DFT results

Formula  System  Functional  Remark  Result
the reaction CHOH* → CH* + OH* on Ir(211)  -  rev-vdW-DF2  not checked against measurements  reaction energy for separately adsorbed reactants and products -0.69 eV
the gas-phase dissociative ionization e⁻ + Rh(hfac)(cod) → Rh(hfac) + cod⁺ + 2 e⁻  cod: 1,5-cyclooctadiene, hfac: hexafluoroacetylacetonato  PBE0-D3(BJ)//ωB97X-D3(BJ)  not checked against measurements; a ground state's spin is unsure  thermochemical threshold at 0 K 12.17 eV
germanium  sulfur at a substitutional site, charge-neutral  HSE06  rough, as its electronic state depends on the k-points; the force constants are rough  on-site spring constant k_min of sulfur in the most compliant direction 3.6 eV/Å²; middle eigenvalue of the on-site force-constant matrix of S 3.6 eV/Å²; on-site force constant of S along the stiffest direction 5.5 eV/Å²
low-density amorphous InGaZnO4 (4.75 g/cm³)  O atom (bonded to 2 In and 1 Ga; 2.84 Å from the defect) at an O vacancy holding one H (charge -1; as H on metal; the missing O was bonded to 2 Ga and 1 Zn; nearest metals Zn at 1.7 Å, Ga at 1.7 Å, Ga at 2.9 Å, Ga at 3.5 Å and In at 3.8 Å)  r²SCAN  such values missed their lab check; a learned potential made the glass; metals trap two of the electrons, and in HSE06 such forms are almost never as stable as charge +1  nuclear quadrupole coupling constant C_Q of ¹⁷O 5.52 MHz; EFG tensor asymmetry 0.39
hydroxylated α-cristobalite SiO2(101) (single silanols, 4.9 OH/nm²)  band of the O-H stretch of OH bonded to Hf (one mode per cell) at the reacting site after the step O-HfCl3* + H2O → O-HfCl2(OH)* + HCl (earlier: HfCl4 binds at O-H and loses Cl as HCl), cell covering 1.6 square nanometres  r2SCAN+rVV10  such values missed their lab check in r2SCAN+rVV10; the product may have lower forms  band position (harmonic approximation) 3805 1/cm; Morse estimate of the anharmonic vibrational wave number 3621 1/cm; harmonic frequency of the deuterated isotopologue (D replacing H) 2769 1/cm
perovskite SrTiO3 with 1 Sr replaced by La and 1 Ti by Al in a supercell of 4 formula units  most stable configuration found, fully relaxed, P1 symmetry, pseudocubic a ≤ b ≤ c, clamped single-domain values at 0 K  PBEsol  the same calculation in r2SCAN+rVV10 missed its lab check; functionals disagree on whether it's polar; seems to include a switch that may be irreversible; the cell is polar, so this may be a frozen ferroelectric's response; omits the quantum motion that keeps real SrTiO3 non-polar  large-signal ε_r (E ∥ b, ±1 MV/cm) 154; b-axis induced polarization at E = 1 MV/cm (stiffer bias polarity) 8.37 μC cm⁻²; energy storage density at 1 MV/cm along b, in the stiffer direction 3.48 J/cm³; change in polarization on applying 1 MV/cm along the softer of the ±b directions 18.73 μC cm⁻²; volumetric capacitive energy density at 1 MV cm⁻¹ along b, for the field sign giving the larger induced polarization 4.78 J/cm³
H3O⁺-assisted cleavage of the Si–O bond by HF in water for the Si(OH)3-OSiH3 cluster model of SiO2  with 3 extra water molecules treated explicitly, 1 mol L⁻¹ preassembled etchant, via an associative pathway  ωB97M-V/SMD//B3LYP-D4  this method missed its lab check  Gibbs free energy of the reactant complex relative to the separated reactants at 25 °C 25.9 kJ mol⁻¹; relative Gibbs energy of TS1 (Si-F bond forming and H transfer, 25 °C, separated reactants taken as zero) 62.5 kJ mol⁻¹; ΔG of the first intermediate (adduct) vs. separated reactants at 25 °C 44.3 kJ mol⁻¹; Gibbs free energy change from the isolated reactants to the second transition state (hydrogen transfer) at 25 °C 48.2 kJ mol⁻¹; free energy of intermediate 2 (an adduct) with respect to the isolated reactants at 25 °C 37.5 kJ mol⁻¹; G(TS3, Si-O breaking) − ΣG(isolated reactants) at 25 °C 39.6 kJ mol⁻¹
freestanding nanosheet of polar Pmn2_1-phase HfO2 with (010) faces and 6 cation layers  indices based on a 3.4 × 5.1 × 3.8 Å unit cell, bare surfaces  HSE06 on r2SCAN+rVV10 geometries  not checked against measurements; the k-mesh can miss a band edge  average ionization potential of the two surfaces 8.99 eV; mean electron affinity of the two faces 3.15 eV; calculated energy gap (counting any surface states) 5.84 eV